Simulation summary

N impurity in a Σ5(001) twist boundary of FCC Ir, interstitial occupancy, solute areal density of 1.35×10¹⁴ cm⁻² by LAK + Landauer transport (remark: the same calculation in r2SCAN missed its lab check on pure metals' clean boundaries; may not be converged) → added area-specific resistance vs. the undoped boundary -0.005 fΩ m², resistance-area product 0.618 fΩ m², mean electron reflection probability 55.2 %, Landauer G/A 0.8927 ×10¹⁵ S/m²
L1₂ Al3Sc Σ3 (112)[1-10] symmetric tilt grain boundary with Ru replacing Al, solute coverage of 1.22 nm⁻² by r²SCAN + Landauer transport (remark: this method missed its lab check on pure metals' clean boundaries; may not be converged) → added area-specific resistance vs. the undoped boundary 0.44 fΩ m², resistance-area product 2.21 fΩ m², mean electron reflection probability 55.4 %, Landauer G/A 0.2504 ×10¹⁵ S/m²
H at the Σ3 (111)[1-10] symmetric tilt grain boundary in bcc W, interstitial, 1.44 solute atoms per nm² by LAK + Landauer transport (remark: the same calculation in r2SCAN missed its lab check on pure metals' clean boundaries; may not be converged) → added area-specific resistance vs. the undoped boundary 0.070 fΩ m², resistance-area product 1.74 fΩ m², mean electron reflection probability 56.2 %, Landauer G/A 0.3229 ×10¹⁵ S/m²
Ni-doped Σ7 (321)[-111] symmetric tilt grain boundary of fcc Cu, substitutional at Cu site, 4.18 solute atoms/nm² by PBEsol + Landauer transport (remark: the same calculation in r2SCAN missed its lab check on pure metals' clean boundaries; the solute hardly binds there; the solute's site lies off the boundary plane; may not be converged) → added area-specific resistance vs. the undoped boundary 0.065 fΩ m², resistance-area product 0.220 fΩ m², mean electron reflection probability 20.1 %, Landauer G/A 0.9152 ×10¹⁵ S/m²
Co in place of Si at the (131) twin boundary in C54-phase TiSi2, 2.74 at./nm² of solute, a < b < c by r²SCAN + Landauer transport (remark: this method missed its lab check on pure metals' clean boundaries; may not be converged) → added area-specific resistance vs. the undoped boundary 0.1 fΩ m², resistance-area product 2.04 fΩ m², mean electron reflection probability 56.0 %, Landauer G/A 0.2747 ×10¹⁵ S/m²
Sc at the Σ7 (321) symmetric tilt boundary with a [-111] tilt axis in bcc molybdenum, substitutional at Mo site, 2.69 solute atoms/nm² by r²SCAN + Landauer transport (remark: this method missed its lab check on pure metals' clean boundaries; the solute changed the boundary's structure; may not be converged) → added area-specific resistance vs. the undoped boundary 0.162 fΩ m², resistance-area product 0.928 fΩ m², mean electron reflection probability 52.5 %, Landauer G/A 0.5655 ×10¹⁵ S/m²
Al replacing Ni at a (111) twin boundary in NiSi (MnP-type), solute coverage of 2.63 nm⁻² by PBEsol + Landauer transport (remark: the same calculation in r2SCAN missed its lab check on pure metals' clean boundaries; the solute changed the boundary's structure; may not be converged) → added area-specific resistance vs. the undoped boundary -0.19 fΩ m², resistance-area product 1.28 fΩ m², mean electron reflection probability 44.3 %, Landauer G/A 0.3459 ×10¹⁵ S/m²
Cu-substituted Σ5 (210)[001] STGB (Al site) of CsCl-type NiAl, solute coverage of 5.45 nm⁻² by PBEsol + Landauer transport (remark: the same calculation in r2SCAN missed its lab check on pure metals' clean boundaries; may not be converged) → added area-specific resistance vs. the undoped boundary 0.159 fΩ m², resistance-area product 0.942 fΩ m², mean electron reflection probability 49.1 %, Landauer G/A 0.5208 ×10¹⁵ S/m²
Mg at the (11-22)[1-100] symmetric tilt boundary in hexagonal close-packed Ru, substitutional at Ru site, 4.23 solute atoms/nm² by LAK + Landauer transport (remark: the same calculation in r2SCAN missed its lab check on pure metals' clean boundaries; may not be converged) → added area-specific resistance vs. the undoped boundary 0.253 fΩ m², resistance-area product 0.647 fΩ m², mean electron reflection probability 52.2 %, Landauer G/A 0.8064 ×10¹⁵ S/m²